Computed values

Calculations on HI decomposition (HI* → H* + I*) over Cl-modified Mo(110) with 8.9 Cl adatoms per nm² (supercell area of 1.12 nm²) with RPBE//rev-vdW-DF2 (remark: the layer rearranges into a higher form than its reference, and a lower one may exist; the barrier may be too low, as DFT didn't follow the whole path) yield a reverse activation energy relative to the separately adsorbed products of 0.81 eV and an energy of the activated complex relative to the reactant in the gas phase of 1.16 eV. With LDA on r2SCAN+rVV10 geometries, we obtain for a free-standing (001) film of 6 cation layers cut from polar orthorhombic (Pca21) Hf0.5Zr0.5O2 (polar axis c, Hf and Zr in alternate planes, 1×2 cell, with 2 × (OH⁻ added on the positive face and H⁺ added on the negative face), doped with 2 Lu for Hf and 1 O vacancy per 53 Å² cell, dopants in the outermost cation layer at the polarization's positive face) (remark: the same calculation in r2SCAN+rVV10 missed its lab check; includes a lasting rearrangement of the host; includes a rearrangement of a face with the dopants in the middle) a Lu segregation energy relative to the film center, negative when favorable of -0.021 eV per Lu. With PBEsol ΔSCF on r2SCAN+rVV10 geometries, we obtain for a C atom (bonded to 2 H, C and Si) of intact adsorbed Si(nPr)Cl3 on surface-hydroxylated m-ZrO2(-111) (4.5 OH_br/nm²) (surface concentration Γ = 0.75 nm⁻²) (remark: not checked against measurements; partly dissociated, with a bond stretched by over 18%; at best metastable, as a reacted form is lower; a bond of the surface opens) a core-level C 1s binding-energy shift (relative to C bonded to 2 H, C and Si in gaseous Si(nPr)Cl3) of -2.31 eV. Calculations on Br hopping between interstitial positions in NiSi (nickel monosilicide) (Pnma, orthorhombic) (in its equilibrium configuration Br kicks out a host Si atom and occupies its site) with PBEsol on rescaled r2SCAN geometries (remark: not checked against measurements; the small cell strains the interstitial, raising its energy; the small cell strains the saddle, raising its energy; reaching this path from the most stable site may cost more) yield a migration energy for three-dimensional diffusion excluding zero-point energy of 2.24 eV and a 3D diffusion barrier with r2SCAN zero-point correction of 2.24 eV. With r2SCAN+rVV10 with HSE06 band edges, we obtain for Zn substituting for Sb (Zn_Sb) in stibnite antimony sulfide (substitutional on Wyckoff letter c (multiplicity 4), sulfur coordination number 6, mean neighbour distance 2.84 Å) (remark: this method missed its lab check) a highest stable charge q of 1 e and a lowest value of q among the stable charge states of -1 e. With DFT-PBEsol, we obtain for the band of the bend of OH bonded to three Al (mixed with the antisymmetric Al-O stretch of OH bonded to three Al; the lower in wavenumber of 2 such; 7 modes per cell) on hydroxylated α-Al2O3(0001) surface with 5.1 terminal and 5.1 bridging OH groups per nm² (1.4 nm² surface cell) (remark: not checked against measurements) an infrared intensity I_⊥ (per cell, field perpendicular to the surface plane) of 10 km/mol. With DFT-r2SCAN, we obtain for InP (F-43m) with N replacing 1.56% of the P atoms (3.1×10²⁰ cm⁻³) (neutral dopants in a periodic supercell, lattice constants fixed at the undoped r2SCAN+rVV10 values, without SOC) (remark: the same calculation in HSE06 missed its lab check) a calculated shift in bandgap energy from the undoped to the doped crystal (host-like band edges) of -0.268 eV. With HISS, we obtain for near-interfacial O_i defect in an a-HfO2/a-SiO2 stack (1.0 Å into amorphous HfO2 from interface 2, bonded to 2 Hf + 1 O at charge +2 and to 2 Hf + 1 Si at charge -2) (remark: one site in one model; shallow levels aren't counted; the defect moves or rebonds away from this site) a stable charge state at the a-HfO2 VBM of 2 e and a thermodynamically stable charge state for E_F at the a-HfO2 CBM of -2 e. Calculations on a freestanding (111) film of cubic-phase CeO2 (fluorite, space group Fm-3m) with a thickness of 5 cation layers (pristine surfaces, ε_biaxial = -2%) with r2SCAN+rVV10 (remark: not checked against measurements; the k-mesh can miss a band edge) yield an EA (bulk band edge, mean of both faces) of 4.63 eV. With rev-vdW-DF2, we obtain for a single P adatom on bare WC(0001), ending in W (remark: the same calculation in r2SCAN+rVV10 missed its lab check on barriers) a hopping diffusion barrier E_hop along the lowest-barrier direction of 0.698 eV. Calculations on the reaction O-Mn(EtCp)* + NH3 → O-Mn(NH2)* + EtCpH (co-reactant's ligand exchange; following O-H* + Mn(EtCp)2 → O-Mn(EtCp)* + EtCpH; the grafted Mn is bonded to one O and one OH of the surface) on low-cristobalite SiO2(101) with 4.9 single silanol groups per square nanometre (1.63 nm² supercell) with transition-state theory on RPBE//r2SCAN+rVV10 (remark: r2SCAN+rVV10 missed its lab check on barriers; a lower path may exist) yield a log10 k_ads→TS (k in s⁻¹) at 300 °C of 4.2 and a log10 k_ads→TS (k in s⁻¹) at 400 °C of 5.4. Calculations on a surface S atom (bonded to 3 Zn; accepting an H bond from O; 2.0 Å below the adsorbate-free surface's top heavy atom) beside reacted atomic O (turned into OH (with H from the slab, on S)) on zinc-blende ZnS(110) surface with one H2S for every top-layer Zn, a third of them dissociated into SH and H (surface concentration Γ = 0.82 nm⁻²) with r2SCAN on r2SCAN+rVV10 geometries (remark: the surface is metastable, as it has a lower form; other products may be lower) yield a ground-state Bader charge of S of -0.98 e and a net Bader charge of the core-ionized sulfur atom, core-hole charge included of -0.61 e. With DFT-HSE06, we obtain for substitutional carbon (C_O) with additional hydrogen near the a-Al2O3/a-InGa3Zn2O8 heterointerface (1.8 Å from interface 1 on the amorphous InGa3Zn2O8 side) (remark: one site in one model; a metastable level; the glass itself may hold the carrier; includes a wider rearrangement of the stack; its depth differs with its charge; this method missed its lab check) a (+2/+1) charge transition level above the a-InGa3Zn2O8 VBM of 1.90 eV. Calculations on a (111) superlattice composed of the perovskites CaTiO3 and CaHfO3 (P21/c phase, 3/1 cation-layer periodicity, no external stress) with DD-PBE0 on r2SCAN+rVV10 geometries (remark: not checked against measurements) yield a calculated band gap of 4.3 eV. Calculations on a ferroelectric o-phase (Pca21) ZrO2 (001) layer between two grounded Mo (110) contacts (8 cation planes thick, bcc Mo strained to fit the film, abrupt single-domain model, polarization counted from cubic fluorite, with 1/2 N added for each outermost cation at its top interface, polarized toward the top interface) with PBEsol with a finer k-mesh on r2SCAN+rVV10 geometries (remark: the same calculation in HSE06 missed its lab check) yield an electron SBH at the interface on the tail side of the polarization vector of 1.15 eV, an n-type SBH (polarization into the interface) of 0.69 eV, a p-type SBH (polarization away from the interface) of 2.72 eV and a hole Schottky barrier height with polarization pointing toward the interface of 3.17 eV. With HSE06 on r2SCAN geometries, we obtain for an O atom (bonded to 3 Ga; 2.91 Å from the defect) at an O vacancy holding one H (charge +1; as H on metal; the missing O was bonded to 3 Ga; nearest metals Ga at 1.7 Å, Ga at 1.9 Å, Ga at 2.8 Å, Ga at 2.9 Å and Ga at 3.2 Å) in Ga2O3 in the amorphous phase (remark: such values missed their lab check; a learned potential made the glass) a ¹⁷O QCC (C_Q) of 3.35 MHz.